First-principles data

Q: What does DFT-PBEsol give for BaCaNi (space group P21/m)?
A: The volume is 33.0 Å³/atom.

Task: estimate the DFT-r2SCAN result for AlB3N4 (space group P-43m) (pressure: 4 GPa).
Answer: volume 6.9 Å³/atom